Calculations on B1 CTa with r2SCAN yield a compression modulus of 341 GPa. When it is measured, the bulk modulus is 283 GPa (rock salt, single crystal, from measured single-crystal elastic constants).
Calculations on O₆V₂Zr in Cm, monoclinic with r2SCAN+U yield a compression modulus of 165 GPa.
With r2SCAN, we obtain for LaO₈Ta₂Y in C2, monoclinic a compression modulus of 150 GPa.
Calculations on Mg₃MnO₂₀Ru₃Sb₃ in Cmm2, orthorhombic with r2SCAN yield a compression modulus of 200 GPa.